Computed values

Formula  Case  Method  Transition-state Ru–C bond length for the bond being broken [Å]  Rigid-slab imaginary frequency at the first-order saddle point, given as a positive number [cm-1]  net Bader charge of the adsorbate at the transition state [e]  Zero-point vibrational energy correction to the forward reaction barrier [eV]
the reaction Ru(Me-amd)2(CO)2* → Ru(Me-amd)2(CO)* + CO* on Ru(0001)  Me-amd: N,N'-dimethylacetamidinate  rev-vdW-DF2  2.44  124  -0.86  -0.01